Computed values

Calculations on the gas-phase ion-pair formation e⁻ + SeMe(NiPr2) → Se(NiPr2)⁺ + CH3⁻ + e⁻ with B2GP-PLYP-D3(BJ)//ωB97X-D3(BJ) (remark: not checked against measurements) yield a thermodynamic energy threshold E_thr at 0 K of 9.27 eV. Calculations on a surface Ti atom (bonded to 7 Si, and to N of the adsorbate; 0.3 Å above the adsorbate-free surface's top heavy atom) beside intact adsorbed W(NtBu)2(NMe2)2 on clean C54 TiSi2(001) surface (coverage 0.64 per nm²) with r2SCAN ΔSCF on r2SCAN+rVV10 geometries (remark: its lab check passed, but had no case like this; the thin slab distorts; the surface is metastable, as it has a lower form; partly dissociated, with a bond stretched by over 18%; a bond of the surface opens) yield a Ti 2p3/2 BE shift from the substrate signal of 0.80 eV, a Ti 2p3/2 CLS in the initial-state approximation, relative to the substrate peak of 0.91 eV and a final-state contribution to the Ti 2p3/2 core-level shift relative to the substrate peak of -0.11 eV. With r2SCAN+rVV10//rev-vdW-DF2, we obtain for SiH3SiH2SiH2(ads) on (Ni,Si)-terminated NiSi(111) with CH2CHCH2(ads) already present at 1.7 nm⁻² (1.16 nm² cell) (remark: the same calculation in rev-vdW-DF2 missed its lab check on clean surfaces) a formation energy with SiH4(g) and H2(g) as reference states of -1.14 eV and a change in adsorbate binding energy from the clean surface (positive = weakened, negative = strengthened) of 0.03 eV. With r2SCAN molecular dynamics, we obtain for the recoil ejection of HfF from the surface of hydroxylated monoclinic HfO2(-111), with 2.3 terminal OH and 2.3 bridging OH per nm², then modified (OH replaced by F: 3.1 per nm²) (kick along the outward normal to the group HfF as a whole, which has 5 Hf-O and 1 Hf-F bonds to the surface and whose Hf lies 1.85 Å below the highest atom, 1.31 nm² cell at 0 K, one trajectory after a recoil of 22.6 eV, the departing fragment being the kicked atoms with any ligands that hung on them, less any that have broken away) (remark: may be off, as the trajectory didn't conserve energy well) a rise of the departing fragment at 11.8 fs of 0.55 Å, a rise of the departing fragment at 22.3 fs of 1.01 Å, a rise of the departing fragment at 35.8 fs of 1.55 Å, a rise of the departing fragment at 49.3 fs of 2.03 Å, a rise of the departing fragment at 65.8 fs of 2.53 Å and a rise of the departing fragment at 86.8 fs of 3.03 Å. Calculations on an individual Pt adatom at the Hf(0001) B-step with triangular microfacets with transition-state theory on PBEsol (remark: the same calculation in r2SCAN+rVV10 missed its lab check on barriers) yield a step-down hop rate per path at 25 °C of 1.1e-14 s⁻¹, a step-down hop rate per path at 100 °C of 2.1e-09 s⁻¹, a step-down hop rate per path at 250 °C of 0.0023 s⁻¹ and a step-down hop rate per path at 400 °C of 5.0 s⁻¹. With HSE06, we obtain for Re_Ga in hexagonal gallium mononitride (charge +2, spin 1, about C3v symmetry, nucleus: Re with 4 N at 1.91 to 1.94 Å, part of the defect and with the most spin) (remark: transition-metal guests' couplings missed their lab check; the orbital term is left out, and may be large) an anisotropic ¹⁸⁷Re hyperfine constant b (A∥ = a + 2b) of 23.6 MHz. With r2SCAN+rVV10, we obtain for the reaction Si-N + H2S → Si-SH + H-N of one molecule with one Si-N bond in amorphous-phase Si2N2O (at one 1.87 Å bond picked for a low transition state and for a low product, with the attacked Si bonded to 1 O and 3 N, and the leaving N to 3 Si at angles of 89° and 153° to the bond) (remark: a learned potential made the glass; a higher saddle may lie on the way) a ZPE correction to the TS energy (relative to the gas-phase molecule and the empty glass) of 0.05 eV. With transition-state theory on HSE06//r2SCAN+rVV10 with r2SCAN+rVV10's prefactor, we obtain for an isolated Ti adatom on monolayer WSe2 under 3% biaxial tensile strain (remark: the same calculation in r2SCAN+rVV10 missed its lab check on barriers) a jump rate per path along the easiest diffusion direction at 25 °C of 1e+06 s⁻¹, a jump rate per path along the easiest diffusion direction at 100 °C of 2.7e+07 s⁻¹, a jump rate per path along the easiest diffusion direction at 250 °C of 1.1e+09 s⁻¹ and a jump rate per path along the easiest diffusion direction at 400 °C of 8.7e+09 s⁻¹. Calculations on a Zn atom (bonded to 6 O; 3.85 Å from the defect) at an O vacancy (charge +2; the missing O was bonded to 2 Ga and 2 Zn; nearest metals Ga at 1.9 Å, Zn at 2.2 Å, Zn at 2.3 Å, Ga at 3.3 Å and Zn at 3.6 Å) in Ga-Zn-O in the amorphous phase (Ga:Zn at. ratio 1:1) with r2SCAN (remark: such values missed their lab check; a learned potential made the glass; includes a lasting rearrangement of the glass) yield a C_Q(⁶⁷Zn) of 12.8 MHz and an electric field gradient asymmetry parameter of 0.16. Calculations on the etch step (*Si)(*SiH)2Si(CH3) + HCl(g) → (*Si)(*SiH)SiCl(CH3) + *SiH2 (HCl breaking the Si-Si chain bond) on H-terminated Si(110) (one H per surface Si atom) (1.25 nm² cell) with HSE06-D3(BJ)//r2SCAN+rVV10 with a CCSD(T) cluster correction (remark: r2SCAN+rVV10 missed its lab check on barriers) yield an intrinsic activation barrier (referenced to the adsorbed reactants) of 2.04 eV, a transition-state energy relative to the separated reactants of 1.89 eV, a back-reaction barrier of 0.45 eV and an overall energy barrier (largest rise from any state to a later one) of 2.04 eV. Calculations on Ge_P in zinc-blende gallium monophosphide in #216 (charge 0, spin 1/2, about C1 symmetry) with PBEsol on HSE06 geometries (remark: sensitive to the k-mesh) yield a total spin population on the Ga atoms of 0.22 electrons, a total spin population on the Ge atoms of 0.16 electrons and a total spin population on the P atoms of 0.61 electrons. With r2SCAN molecular dynamics, we obtain for the recoil ejection of TiF from the surface of surface obtained by adding 2.8 F atoms per nm² to the bare (100) face of TiN (kick along the outward normal to the group TiF as a whole, which has 5 Ti-N bonds to the surface and whose Ti lies 1.82 Å below the highest atom, 0.71 nm² cell at 0 K) (remark: not checked against measurements; the threshold for a recoil of one of its atoms alone could be quite different) a minimum recoil kinetic energy needed to escape the surface of 8.30 eV and a threshold recoil energy as a multiple of the removal energy without relaxation of 1.01. Calculations on the product complex of the gas-phase ligand exchange GaF3 + Ga(CH3)3 → Ga(CH3)F2 + Ga(CH3)2F (singlet) with ωB97X-D3(BJ) yield a relative entropy at 298 K and 1 bar (vs. separated reactants) of -164.8 J/(mol K), an internuclear distance R(F–Ga) of the additional bond between the two reactant fragments of 1.99 Å, a F-Ga MBO (additional reactant–reactant bond) of 0.43 and a Σq_Hirshfeld (atoms of reactant 1) of -0.20 e. Calculations on C diffusion along the Σ7 (111) twist grain boundary in fcc Cu with RPBE (remark: the same calculation in r2SCAN missed its lab check) yield an energy barrier for interstitial carbon migration parallel to [3-2-1] of 0.70 eV and an energy barrier for interstitial carbon migration parallel to [14-5] of 0.70 eV. With ωB97M-V//ωB97X-D3(BJ), we obtain for the gas-phase dissociation Ni(OH)(dmap)⁻ → Ni(dmap)⁻ + OH (dmap: 1-dimethylamino-2-propoxo) (remark: not checked against measurements; a ground state's spin is unsure) a 0 K dissociation energy of 4.47 eV. With one-shot HSE06 on r2SCAN+rVV10 orbitals and geometries, we obtain for a polar o-phase (Pca21) HfO2 (100) film with 6 layers of metal ions and vacuum on both sides (polar axis c, 1×2 cell, bare, doped with 2 In for Hf and 1 O vacancy per 51 Å² cell, dopants in the outermost cation layer) (remark: not checked against measurements; the doped film is only metastable) an In solution energy with bixbyite In2O3 as the In source and monoclinic HfO2 as the sink of 0.165 eV per In.